1. amorphous InGaZnO4 with a surface OH density of 6.9 nm⁻², band of the O-H stretch of weakly hydrogen-bonded OH bonded to Ga (one mode per cell) at the reacting site after the step O-H* + AlMe3 → O-AlMe2* + CH4, 1.2 nm² surface cell: DFT-PBEsol (remark: one small patch, and a learned potential made the glass; the product may have lower forms) average interatomic distance in the bonds that stretch 0.978 Å
2. SiO2(101) (α-cristobalite, 4.9 single silanols/nm²), band of the O-H stretch of weakly hydrogen-bonded OH bonded to Si (the lower in wavenumber of 2 such; one mode per cell) at the reacting site before the step O-H* + Hf(MeCp)2Me(OMe) → O-Hf(MeCp)Me(OMe)* + MeCpH, 1.6 nm² surface cell: rev-vdW-DF2 average interatomic distance in the bonds that stretch 0.981 Å